r²SCAN ΔSCF run on a-HfO2 and a-SiO2 between two TiN(001) electrodes (+1.7 O/nm²), added O atom (bonded to 1 Ti at 2.02 Å and 2 Hf at 2.08 to 2.09 Å; 2.0 Å into the amorphous HfO2 from the electrode's outer plane) at interstitial O (2.0 Å into the amorphous HfO2 from the electrode's outer plane) in a stack (remark: atoms' shifts narrowly missed their lab check; one small model of the interface; includes a wider rearrangement of the stack; atoms move off their sites; the shift's zero is unsure by a few tenths of an eV) finished: O 1s XPS peak shift toward higher binding energy relative to the mean line of defect-free a-HfO2 at 3–5.5 Å from the metal = -0.77 eV
transition-state theory on HSE06-D3(BJ)//r²SCAN+rVV10 run on silicon (100) surface, 2×1 dimer reconstruction, with one hydrogen atom on each dimer atom, reaction Si-H* + HfI4 → Si-I* + HfHI3, cell footprint 1.18 nm², gas pressure set to 10 Pa (remark: r2SCAN+rVV10 missed its lab check on sticking probabilities) finished: log10 of the site-normalised net rate (s⁻¹) at 150 °C, parallel reactions not considered = -5.4, log10 of the site-normalised net rate (s⁻¹) at 250 °C, parallel reactions not considered = -3.6, log10 of the site-normalised net rate (s⁻¹) at 350 °C, parallel reactions not considered = -2.7, log10 of the site-normalised net rate (s⁻¹) at 450 °C, parallel reactions not considered = -2.4
ωB97X-D3(BJ) run on gaseous La(tBu)Cl2⁺, doublet, rearranged, cation of: (tert-butyl)dichlorolanthanum finished: La Hirshfeld charge = 1.00 e, Hirshfeld charge on each Cl atom = -0.25 e, La Hirshfeld spin population = 0.13, per-atom Cl Hirshfeld spin population = 0.00
RPBE//r²SCAN+rVV10 run on amorphous SiO2 surface bearing 4.1 OH per square nanometre, etch step (*O)SiF3 + CF2(g) → SiF3-CF2-*O (CF2 inserting into the Si-O back bond; once the site has reacted with 2 HF), initial Si site coordination: 3 F at 1.56/1.57/1.57 Å + 1 O at 1.60 Å, A_cell = 1.45 nm² (remark: r2SCAN+rVV10 missed its lab check on barriers; one patch of a glass that a learned potential made; one site of one small amorphous model; the surface is metastable, as it has a lower form) finished: reaction barrier with respect to the adsorbed reactant = 0.76 eV, energy of the transition state relative to the isolated reactants = 0.71 eV, reverse activation energy = 1.21 eV
PBEsol run on B-doped wurtzite AlN with B on 4.17% of cation sites, (0001) epitaxial film, biaxial strain of -2%, alloy modelled by one Al46B2N48 SQS, spatially uniform P reversal passing through hexagonal BN-like layers (remark: the same calculation in r2SCAN+rVV10 missed its lab check; real films switch at far lower fields) finished: intrinsic coercive field from the maximum slope of the switching path, forward = 44.2 MV/cm, intrinsic switching field from the maximum slope of the energy path, backward = 44.2 MV/cm
LAK on r²SCAN geometries run on amorphous InGaZnO4 generated with a cooling rate of 270 K/ps, In atom (bonded to 5 O; 3.93 Å from the defect) at an O vacancy (charge +2; the missing O was bonded to 2 In and 1 Zn; nearest metals Zn at 2.0 Å, In at 2.5 Å, In at 2.6 Å, Zn at 2.8 Å and Zn at 3.0 Å) (remark: such values missed their lab check, which had only other elements; a learned potential made the glass; includes a lasting rearrangement of the glass) finished: C_Q(¹¹⁵In) = -204 MHz
r²SCAN+rVV10 run on hexafluorobutadiene adsorbed on AlN(0001), with NH2 on three in four of the top Al atoms and NH3 on the rest, coverage 1.00 per nm², reacted: split into C4HF5 (with H from the surface, on N) and F (unbound), 1 C-F bond opened (remark: not checked against measurements; the slab has an unscreened polarization field; other products may be lower) finished: reactive adsorption energy relative to the gas-phase molecule (negative = exothermic) = -2.57 eV
r2SCAN run on amorphous In-Zn oxide (In:Zn = 1:1), O atom (bonded to 1 In and 3 Zn; 3.32 Å from the defect) at interstitial H (charge -1; as H on metal; nearest metals In at 1.8 Å, Zn at 2.3 Å, Zn at 2.7 Å, Zn at 2.9 Å and Zn at 3.0 Å) (remark: such values missed their lab check; a learned potential made the glass; usually not the lowest form at this charge; includes a lasting rearrangement of the glass) finished: ¹⁷O QCC (C_Q) = 2.54 MHz, quadrupolar asymmetry = 0.16